Calculated properties

Crystal	System	Method	Remark	Result
interstitial C near the interface of Al2O3 on 4H-SiC(0001)	3.6 Å into the 4H-SiC from interface 2, the C face, (000-1), of 4H-SiC against Al2O3, bonded to 1 C + 3 Si at charge +2, bonded to 1 C + 3 Si at charge -2	hybrid DFT (HSE06)	one site in one model; this method missed its lab check	isotropic part of the C1̄3 hyperfine tensor on the atom with the most spin, charge state +1 90.5 MHz
undercoordinated Si site (three C neighbors, one dangling bond) to which S has been added near the boundary between SiO₂ and the polar planes of 4H-SiC	interface 1 (SiO₂ on the silicon face, (0001), of 4H-SiC), 0.8 Å into the 4H-SiC	hybrid DFT (HSE06)	one site in one model; the passivant also bonds to other atoms; its rebonding leaves an atom further out short of a bond; this method missed its lab check	isotropic part of the C1̄3 hyperfine tensor on the atom with the most spin, charge state 0 87.1 MHz